Crystal & Space group & Case & Functional & Mean distance from Si to 3 N neighbours (for the defect's Si) [Å] \\
\hline
wurtzite AlN & P63mc & S on N's site next to Si on Al's site, charge 0, C1 but nearly Cs symmetry & PBEsol at r2SCAN's lattice & 1.818 \\